First-principles data

* O vacancy in the interfacial region between HfO2 and the Ga-terminated GaAs(001) substrate, 3.5 Å into the amorphous HfO2 from interface 2, the lower cation-terminated (001) face of GaAs against HfO2, at a site bonded to 2 Hf: DFT-HSE06 (remark: one site in one model; one charge is only metastable; includes a wider rearrangement of the stack; the defect moves or rebonds away from this site; a lower structure may be missing; this method missed its lab check; includes rebonding) defect transition level above the valence band of GaAs for charge +1 → +2, without lattice relaxation after the transition 0.56 eV, relaxation energy after the vertical transition from charge +1 to +2 1.97 eV, mass-weighted displacement ΔQ between charge states +2 and +1 22.8 amu^½ Å